Computed values

lone copper adatom at an A step on Cu(111) whose edge has magnesium in every second site
functional: RPBE
remark: the adatom is metastable, as it's lower once it enters or rearranges the surface; the added element's arrangement is assumed
energy at the step's foot relative to the terrace: -0.467 eV

titanium disilicide (TiSi2) (Fddd, #70), C54 structure, axes b < a < c, in compression along [001], other stresses relaxed
functional: DFT (r2SCAN)
remark: not checked against measurements; approximate; only a few wavevectors were tested
true stress at the first instability (an elastic one): 79.4 GPa
engineering compressive strain at the first instability: 14.5 %

zirconium disilicide (ZrSi2) (Cmcm, #63)
functional: r2SCAN + defect scattering theory
remark: not checked against measurements; may not be converged with the cell's size
residual resistivity per at.% of excess Zr (dilute limit, with Si vacancy as the compensating defect, at the 4c Si site whose nearest neighbor is Si at 2.39 Å): 103 μΩ cm

zinc-blende cadmium(II) telluride (F-43m, #216), Sn substitutional on Te, using elemental reference phases for the atomic chemical potentials
functional: r2SCAN+rVV10 with HSE06 band edges
remark: not checked against measurements
formation energy with Fermi level in mid gap: 3.00 eV
most stable charge with Fermi level in mid gap: 0.00 e